Computed values

compound & symmetry & case & theory & remark & EA [eV] \\
\hline
MgAg2GeS4 & I-4 & (100) surface, 5.6 Å film & r2SCAN+rVV10 & - & 3.8 \\
monoclinic CsZnAs (010) & C2/m & 10.4 Å thick film & DFT-PBEsol & - & 2.5 \\
monoclinic Ba$_{2}$SbSnP (010) & P2$_{1}$/m & 6.9 Å thick film & DFT (LDA) & - & 2.9 \\
NaNiO2 & P21/c & (010) surface, 13.5 Å film & DFT (r2SCAN) & - & 3.8 \\
orthorhombic ScIn$_{2}$N$_{3}$ (010) & Immm & 7.0 Å thick film & hybrid DFT (HSE06) & - & 3.0 \\
monoclinic Ba$_{4}$PbAt$_{4}$ (001) & C2/m & 10.6 Å thick film & DFT (r2SCAN) & - & 2.6 \\
orthorhombic CdSnSCl2 & Cmcm, no. 63 & 2D sheet, number of layers: 1 & HSE12s & - & 2.8 \\
monoclinic Bi$_{3}$SbSe$_{6}$ (010) & P2$_{1}$/m & 6.1 Å thick film & HSE12s & doubtful: the cells may differ in a second way, such as a distortion that only some of them made, so their differences needn't come from the stated change & 4.0 \\